Calculated properties

rhombohedral TlFrCl2 (No. 166); r2SCAN+rVV10; energy above the convex hull: 54 meV/atom; crystallographic density D_x: 5.50 g/cc; spin-orbit-corrected formation energy per atom: -1.642 eV atom⁻¹
triclinic C26H38N4NiO4 (No. 2); r2SCAN+rVV10; energy above the convex hull: 167 meV/atom; cohesive energy E_c: 4.62 eV atom⁻¹; crystallographic density D_x: 1.47 g/cc